Calculated properties

Ca2 O6 Sc1 Ta1 in P4/mmm by DFT-PBEsol -> formation energy per atom -3.15 eV atom⁻¹